Simulation summary

the study of adsorption in HSE06 (starting from r2SCAN's structures) gives the ordered Mg0.8Zn0.2O (150) surface (#71) an adsorption energy of H by HSE06 of 1.37 eV.
r²SCAN predicts that Hf4Ti2TlPbB10 (Pmn21) has a net moment of 0.00 μB/atom.